First-principles data

B3LYP-D4/C-PCM predicts that HF-induced splitting of Si(OH)$_3$-OSiF$_3$ (SiO$_2$ model cluster) at its Si–O bond under aqueous conditions (3 further explicit waters, etchant at 1 mol/L, associative path) (remark: this method missed its lab check) has a free energy rise between the two structures that determine the ωB97M-V barrier (25 °C) of 42.8 kJ/mol. LAK on r2SCAN geometries gives a Zn atom (bonded to 4 O and 1 H; to 4 O without the defect; 1.80 Å from the defect) at interstitial H (charge -1; as H on metal; nearest metals Zn at 1.7 Å, Zn at 1.8 Å, Zn at 2.7 Å, Zn at 3.1 Å and Zn at 3.2 Å) in amorphous phase of In-Ga-Zn-O with 5:1:6 cation stoichiometry (remark: such values missed their lab check; a learned potential made the glass; usually not the lowest form at this charge) a ⁶⁷Zn quadrupolar coupling constant C_Q of 13.3 MHz. r2SCAN gives W on Ga's site in β-Ga2O3 (C2/m) (in its lowest form at each charge) (remark: the supercell may bias an open shell's anisotropy; not checked against measurements) a P$_{min}$ (q = +2, E$_F$ at VBM), lowest principal value of the elastic dipole tensor P$_{ij}$ (P > 0 for expansion) of 2.5 eV, a second-largest principal value of the elastic dipole tensor P$_{ij}$ at q = +2 with the Fermi level at the valence band edge (positive sign for expansion) of 6.6 eV and a highest elastic dipole principal value for the defect with charge +2, Fermi level at the top of the valence band (expansion positive) of 8.7 eV. r2SCAN-D4//ωB97X-D3(BJ) gives the gas-phase dissociation GeMe3(SiMe3) → GeMe2(SiMe3) + CH3 (remark: not checked against measurements) a BDE at 0 K of 2.99 eV. r2SCAN with spin–orbit coupling predicts that ε-Cu$_3$Sn (Pmmn, no. 59) (with the a axis shorter than b) (remark: not checked against measurements) has a square of the intraband plasma energy along the a axis of 58.9 eV², a ħ²ω_p² (Drude, E ∥ b) of 55.2 eV² and a (ħω_p,c)² of 52.3 eV². RPBE//r2SCAN+rVV10 gives the removal of one surface atom as MoF4(g) on F-covered Mo(100) at a coverage of 5.1 F atoms/nm², starting from the clean surface (0.79 nm² cell) (remark: not checked against measurements; an upper bound; r2SCAN+rVV10's magnetism here may be an artefact) a ΔE$_{rem}$ (minimum over sites found, any ligands supplied by the surface) of 5.53 eV. r2SCAN gives Zr on Hf's site in monoclinic HfO2 (P21/c) (in its lowest form at each charge) (remark: not checked against measurements) a P$_{min}$ (q = 0), lowest principal value of the elastic dipole tensor P$_{ij}$ (P > 0 for expansion) of 0.8 eV, an intermediate eigenvalue of the elastic dipole tensor in charge state 0 (positive for lattice expansion) of 1.1 eV and a P$_1$ in the 0 charge state (elastic dipole principal values ordered P$_1$ ≥ P$_2$ ≥ P$_3$, positive for dilatation of the crystal) of 1.4 eV. ωB97M-V without VV10//ωB97X-D3(BJ) gives gaseous ZnCl2(NCMe) (name: (acetonitrile)dichlorozinc) (remark: not checked against measurements) a mean static electronic polarizability ⟨α⟩ of 12.3 Å3. RPBE//rev-vdW-DF2 gives the reaction Ti(CH3CH(CH3)O)2* + H* → Ti(CH3CH(CH3)O)* + CH3CH(CH3)OH* on Si-terminated C54-TiSi2(111) (remark: the saddle is only one stage's, and another may be higher; DFT didn't follow the whole path) an E$_a$ relative to separately adsorbed reactants of 1.10 eV. PBEsol ΔSCF on r2SCAN+rVV10 geometries gives a Cl atom (in AlCl2; bonded to Al, and to Ir of the surface) of the adsorbed product of the step AlCl3 → AlCl2* + Cl* on adsorbate-free Ir (111) facet (coverage 0.98 per nm²) (remark: not checked against measurements; the product may have lower forms) a Cl 2p3/2 binding energy plus the adsorbate-free surface's work function minus the 2p3/2 binding energy of Cl bonded to Al in gaseous AlCl$_3$ of -2.29 eV. rev-vdW-DF2 predicts that P adatom on Ru(0001) has a shortest P–Ru bond length between adsorbate and surface of 2.30 Å. CCSD(T)//ωB97X-D3(BJ) predicts that the reaction SiFI$_2$(g) + e⁻ → SiFI⁻(g) + I(g) (remark: not checked against measurements) has a reaction threshold energy from thermochemistry at 0 K of 0.16 eV. PBE0-D3(BJ)/SMD//B3LYP-D4 predicts that H$_3$O⁺-mediated Si–O bond hydrolysis in Si(OH)$_2$F–OSiH$_3$ (SiO$_2$ cluster model) in aqueous solution (6 further explicit waters, etchant at 1 mol/L, associative path) (remark: this method missed its lab check; probably too high, as the hydronium must stay beside the bond) has a G(reactant complex) − G(separated reactants) at 25 °C of 12.9 kJ/mol, a first transition-state free energy referenced to the reactants at infinite separation (silicon–oxygen bond formation, 25 °C) of 56.1 kJ/mol, a Gibbs free energy at 25 °C of adduct intermediate Int1 referenced to the infinitely separated reactants of 39.9 kJ/mol, a Gibbs free energy of the second intermediate (adduct) relative to the separated reactants at 25 °C of 62.3 kJ/mol, a Gibbs energy of the third reaction intermediate (adduct) minus the summed Gibbs energies of the individual reactants at 25 °C of 64.6 kJ/mol and a ΔG‡ of TS4 (Si–O bond scission) measured from the separated reactants at 25 °C of 66.2 kJ/mol. r2SCAN+rVV10 gives AlMe2Cl adsorbed on hydroxylated α-Al2O3(0001), with 5.1 terminal OH and 5.1 bridging OH per nm² (coverage 0.73 per nm², intact) a shortest bond from adsorbate Al to surface O of 1.88 Å, a minimum H-bond length, surface O-H···Cl (H···acceptor distance) of 2.17 Å, a largest Δd(Al-Cl) on adsorption of 0.129 Å and a largest Δd(Al-C) on adsorption of 0.013 Å. r2SCAN+rVV10 gives Y-substituted wurtzite AlN (16.7% cation-site substitution) ((0001) film at -3% biaxial strain, one quasi-random Al40Y8N48 cell) a cell volume divided by the number of cation sites of 22.00 Å3, a c-to-a ratio of 1.661, an internal parameter u averaged over the cell of 0.3758 and a mean in-plane stress (tensile positive) of -11.8 GPa. ωB97M-V//r2SCAN+rVV10 predicts that the reaction O-H* + AlCl3 → O-AlCl2* + HCl on methylated amorphous SiO$_2$ with 2.8 Si-CH$_3$/nm² and 1.4 OH/nm² (model of SiOCH) (1.45 nm² cell) (remark: not checked against measurements; one patch of a glass that a learned potential made; the slab may have a lower form) has a reaction energy from the separated reactants to the adsorbed products of -0.76 eV, an energy of the separated products relative to the separated reactants of -0.31 eV and a gaseous product desorption energy of 0.45 eV.